Computed values

NaCl(100)/Cu<sub>2</sub>HgSiTe<sub>4</sub>(001) | r²SCAN+rVV10 | W<sub>sep</sub> 0.236 J/m2 | d<sub>min</sub> (film–substrate) 2.39 Å | dipole-induced potential shift at the interface -0.545 eV
Fm-3m CeO2(110) on I-42d CuInS2(110) | r²SCAN+rVV10 | W<sub>sep</sub> 1.32 J/m2 | d<sub>min</sub> (film–substrate) 1.95 Å | dipole-induced potential shift at the interface -1.74 eV
Na<sub>3</sub>Sb(10-10)/SrCaSi(001) | r²SCAN+rVV10 | W<sub>sep</sub> 0.621 J/m2 | d<sub>min</sub> (film–substrate) 3.03 Å | dipole-induced potential shift at the interface -0.338 eV
Cr(110)/M′-fergusonite-structured YTaO<sub>4</sub>(010) interface | r²SCAN+rVV10 (remark: this method failed a lab check: a work of adhesion's change between two substrates) | W<sub>sep</sub> 1.57 J/m2 | work of adhesion (capped at twice the metal surface energy) 1.57 J/m2 | contact angle θ 120 °